WSnCu$_{6}$Se$_{7}$S [R3m] was studied in r2SCAN+SOC, where its ΔE$_{mix}$ vs. F-43m Cu$_{6}$SnWSe$_{8}$ and F-43m Cu$_{6}$SnWS$_{8}$ equals 5.880 meV/atom.